Simulation summary

When O interstitial near the interface of a-Al2O3 and the (-201) face of β-phase Ga2O3 (0.7 Å into the β-Ga2O3 from interface 1, bonded to 3 Ga at charge +1, bonded to 3 Ga at charge -2) is calculated with HSE06 (remark: one site in one model; a metastable level; the defect moves or rebonds away from this site; its depth differs with its charge; this method missed its lab check; includes rebonding), the vertical level above valence band of β-Ga2O3 (charge -1 to 0) is 0.75 eV, the lattice relaxation energy following the vertical -1 → 0 transition is 3.13 eV and the ΔQ (0/-1) is 14.9 amu^½ Å.